{"formula": "Al₁₀Si₂O₁₉", "sg": "Pm, #6", "xc": "DFT (r2SCAN)", "remark": "signs depend on the cell's orientation", "Pockels coefficient r51 [pm/V]": 0.06, "Pockels coefficient r11 [pm/V]": 0.04, "Pockels coefficient r23 [pm/V]": -0.02, "Pockels coefficient r21 [pm/V]": 0.00}
{"formula": "KHoS₂", "sg": "R3̄m, #166", "xc": "DFT (r2SCAN)", "Frohlich mass (hole) [m0]": 0.81, "Fröhlich effective mass for electrons [m0]": 0.60}
{"formula": "Mg₂HgCdS₄", "sg": "I4̄2m, #121", "xc": "DFT (r2SCAN)", "dominant Raman mode frequency [cm^-1]": 59, "area percentage of the strongest Raman peak": 60, "absolute Raman efficiency of the dominant peak [×10⁻⁹ per cm per sr]": 730, "total Raman scattering efficiency [×10⁻⁹ per cm per sr]": 1200, "mean optical dielectric constant": 5.02}
{"formula": "Ag6SbAsS6", "sg": "R3", "xc": "r2SCAN with spin–orbit coupling", "intrinsic carrier conc. (T = 600 K) [cm⁻³]": 3.2e+14, "intrinsic carrier conc. (T = 900 K) [cm⁻³]": 3.8e+16}
{"formula": "NiHfF₆", "sg": "R3̄, #148", "xc": "r2SCAN+U", "energy above the convex hull [meV/atom]": 13, "crystal density [g cm⁻³]": 5.15, "formation energy with SOC [eV per atom]": -3.408}
{"formula": "Ca₂SnO₄", "sg": "Imma, #74", "xc": "DFT (r2SCAN)", "phonon contribution to the Helmholtz free energy (T = 50 K) [meV/atom]": 61, "phonon contribution to the Helmholtz free energy (T = 100 K) [meV/atom]": 60, "phonon contribution to the Helmholtz free energy (T = 200 K) [meV/atom]": 52, "phonon contribution to the Helmholtz free energy (T = 298 K) [meV/atom]": 36, "phonon contribution to the Helmholtz free energy (T = 600 K) [meV/atom]": -51, "phonon contribution to the Helmholtz free energy (T = 1000 K) [meV/atom]": -222}
{"formula": "Ca₂VO₃", "sg": "P3̄m1, #164", "case": "at 600 K", "xc": "r2SCAN+U", "κ_L along a [W m⁻¹ K⁻¹]": 12, "lattice thermal conductivity along the b axis [W m⁻¹ K⁻¹]": 12, "c-axis lattice thermal conductivity [W m⁻¹ K⁻¹]": 11}
{"formula": "CaLa₂PdO₆", "sg": "P2₁/c, #14", "case": "electron transport", "xc": "HSE06 with spin–orbit coupling", "S at carrier concentration 1e+18 cm⁻³ and T = 600 K [uV/K]": -783, "S at carrier concentration 1e+19 cm⁻³ and T = 600 K [uV/K]": -585, "S at carrier concentration 1e+20 cm⁻³ and T = 600 K [uV/K]": -387, "S at carrier concentration 1e+21 cm⁻³ and T = 600 K [uV/K]": -197}
{"formula": "BiFeSbO6", "sg": "P-3", "xc": "r2SCAN+U", "rms displacement of Bi along c at 298 K [Å]": 0.064, "u_rms of Bi perpendicular to c at 298 K [Å]": 0.068, "rms displacement of Fe along c at 298 K [Å]": 0.081, "u_rms of Fe perpendicular to c at 298 K [Å]": 0.061, "rms displacement of Sb along c at 298 K [Å]": 0.064, "u_rms of Sb perpendicular to c at 298 K [Å]": 0.053}
{"formula": "CaGeO₃", "sg": "C2/c, #15", "xc": "DFT (r2SCAN)", "mean force-constant self-term for Ca [N/m]": 143, "mean force-constant self-term for Ge [N/m]": 572, "mean force-constant self-term for O [N/m]": 247}
{"formula": "PrAu₃Al₇", "sg": "R3̄c, #167", "xc": "DFT (r2SCAN)", "λ": 0.19, "Σλ_ν/λ for the three lowest phonon branches (ν = 1–3) [%]": 10, "T_c (superconducting, no 4f moments) [K]": 0.00, "superconducting transition temperature from an anisotropic calculation without 4f moments [K]": 0.00, "electronic specific heat coefficient γ including electron-phonon enhancement [mJ/(K² mol of formula units)]": 5.5, "total density of states at E_F (spin up + spin down) [per eV per atom]": 0.18}
{"formula": "Fe3Al2Si3O12", "sg": "Cc", "xc": "r2SCAN+U and HSE06", "elastic constant C46 [GPa]": 0.2}
{"formula": "RbSb₂", "sg": "C2/m, #12", "xc": "r2SCAN and r2SCAN+rVV10", "ε_s": 10.8}
{"formula": "CaMoN₃", "sg": "C2/m, #12", "case": "electron transport", "xc": "r2SCAN with spin–orbit coupling", "remark": "The undoped crystal's own electrons and holes change the coefficient by 10 μV/K or more up to 10¹⁹ per cm³ at 900 K, and the second set's often at heavier doping and lower temperature too. Those values hang on the gap, and on giving electrons and holes the same relaxation time. r2SCAN usually makes a gap too narrow. HSE06 gives these bands a gap of 1.73 eV", "S at carrier concentration 1e+18 cm⁻³ and T = 900 K [uV/K]": -154, "S at carrier concentration 1e+19 cm⁻³ and T = 900 K [uV/K]": -594, "S at carrier concentration 1e+20 cm⁻³ and T = 900 K [uV/K]": -438, "S at carrier concentration 1e+21 cm⁻³ and T = 900 K [uV/K]": -239}
{"formula": "K4CdBr6", "sg": "R-3c", "case": "electrons", "xc": "HSE06 with spin–orbit coupling", "S at carrier concentration 1e+18 cm⁻³ and T = 600 K [uV/K]": -473, "S at carrier concentration 1e+19 cm⁻³ and T = 600 K [uV/K]": -279, "S at carrier concentration 1e+20 cm⁻³ and T = 600 K [uV/K]": -110}
{"formula": "wurtz-stannite Cu₂MgSiSe₄", "xc": "DFT (r2SCAN)", "Froehlich coupling parameter of the electron polaron": 0.254, "E_b (electron polaron) [meV]": 9.1, "electron-polaron mass m_pol [m0]": 0.18, "Fröhlich electron-phonon coupling parameter for holes": 0.566, "binding energy E_pol of a hole polaron [meV]": 21, "average energy of the polar longitudinal-optic modes [meV]": 36}